Simulation summary

Ni2In-type MnNiGe / revPBE / net spin moment: 1.04 μ_B/atom
trigonal Cd$_2$ZnSe$_3$ (P3m1, trigonal) / GGA-PBEsol / mass per unit volume: 5.566 g/cm³ / average nearest-neighbor distance ⟨d$_{NN}$⟩: 2.537 Å / unit-cell parameter a: 4.189 Å / c-axis lattice parameter: 10.35 Å / average distance d$_{avg}$ from Se to the 4 nearest atoms: 2.575 Å
In2Te3, sheet / PBE+D3(BJ) / ΔH$_f$: -0.15 eV atom⁻¹
InSe (indium(II) selenide), 2D sheet, double layer, interlayer rotation 180°, Se at the In top site / LDA / calculated E$_g$^dir: 0.975 eV
HfSSe, 2D sheet, parallel bilayer, S-on-Hf stacking / PBE0@PBE (remark: doubtful) / electron affinity (EA): 4.54 eV
CdCl$_2$ (cadmium(II) chloride), 2D sheet, bilayer, parallel stacking, Cl above subsurface Cl / HSE / IP: 8.94 eV
NbS$_2$ (niobium disulphide), 2D sheet, double layer, interlayer rotation 180°, S at the Nb top site / PBE+D3(BJ) / vacuum work function: 6.10 eV
monoclinic ScGaInN$_3$ (Pm, monoclinic), m/n superlattice, m = 1, n = 1 / HSEsol / calculated bandgap energy: 2.08 eV
ordered In$_{0.5}$Ga$_{0.5}$S, 2D sheet / PBE+D3(BJ) (remark: doubtful) / IP: 6.20 eV
trigonal ordered ZrS$_{0.5}$Se$_{1.5}$ (P$\bar{3}$m1, trigonal) / GFN1-xTB (tight binding) (remark: doubtful: it relaxed to a cell whose proportions differ from the given one's by over 8%) / N(E) within ~0.4 eV of E$_F$: 0.609 states/eV per atom
FeBr$_2$ (ferrous bromide), 2D sheet, 2L, θ = 180°, Br aligned over a deeper Br atom / LDA / N(E) within ~0.2 eV of E$_F$: 0.874 states/eV per atom / spin polarisation near the Fermi level: -99.99 % / largest local magnetic moment (spin contribution): 3.479 Bohr magnetons / interlayer binding energy E$_b$ of the two sheets: 0.167 J/m2
orthorhombic Ti$_2$Ta$_2$CN (Cmmm, orthorhombic), m/n superlattice, m = 1, n = 1 / PET-OMat-S (machine-learned potential) / ΔH$_f$: -0.84 eV atom⁻¹